{"compound": "dissociation of BBr2I into BBr2 and I in the gas phase", "method": "ωB97M-V//ωB97X-D3(BJ)", "remark": "not checked against measurements", "bond dissociation energy D_0 [eV]": 3.39}
{"compound": "GaN", "system": "W dopant on a Ga site, net magnetization 1 μB (q = +2), 2 μB (q = +1)", "method": "HSE06", "remark": "such values missed their lab check", "Franck–Condon relaxation energy in charge state +2 after a vertical transition from charge state +1 [eV]": 0.64, "Huang–Rhys factor for lattice relaxation after the charge-state change +1 → +2, evaluated in charge state +2": 11, "effective phonon energy ħΩ in charge state +2, along the +2/+1 configuration coordinate [meV]": 50, "Franck–Condon relaxation energy in charge state +1 after a vertical transition from charge state +2 [eV]": 0.62, "Huang–Rhys factor for lattice relaxation after the charge-state change +2 → +1, evaluated in charge state +1": 11, "effective phonon energy ħΩ in charge state +1, along the +2/+1 configuration coordinate [meV]": 48}